First-principles data

At the PBEsol + Kubo-Greenwood level, randomly distributed F_C substitutional defects in hexagonal WC (P-6m2, hexagonal) (11.8 per 100 lattice sites, or 24% of the C sites, atoms at rest, averaged over directions) (remark: many defects may have changed form on relaxing) shows a ρ0 of 258 uOhm cm and a residual resistivity per unit defect concentration of 22 μΩ cm per % of sites.